First-principles data

## ordered Sn0.25Ge0.75 in R-3, (10-10) face, 9.0 Å thick layer
BLYP results
remark: doubtful: it includes the strain energy of another functional's geometry
specific surface energy: 0.27 J/m^2

## BaMnP2Se8 in P-3, (10-10) face, 5.3 Å thick layer
HISS results
computed bandgap energy: 0.22 eV

## Pt-Ag-Cu-Al compound PtAgCu5Al in R3m
DFT-r2SCAN results
average volume per atom: 13.0 A^3/atom

## Y-Hf-Ir compound YHfIr2 in P4/mmm, Nb replacing Hf, substituted fraction x = 1/8
DFT-PBEsol results
ΔE_sub: 1.45 eV

## hafnium vanadium nitride (Hf3VN4) in Pm-3m
PBEsol+SOC results
remark: not the ground state
electronic density of states near the Fermi level (within about 0.4 eV): 0.607 states/eV per atom

## strontium rhodium phosphide (SrRh2P2) in P3221, Ir replacing Rh (site 2 of 2), substituted fraction x = 1/12
DFT (LDA) results
remark: doubtful: it includes the strain energy of another functional's geometry
ΔE_sub: 0.21 eV

## Cs2Rb2AgAuP2 in C2
DFT-r2SCAN results
S-wave velocity of the polycrystalline material: 1.241 km/s
ΘD (elastic): 128.9 K

## Ba5Al6 in P-6m2, Rb substituting for Ba (5-fold site), 1 in 15
rev-vdW-DF2 results
electronic density of states near the Fermi level (within about 0.4 eV): 0.628 states/eV per atom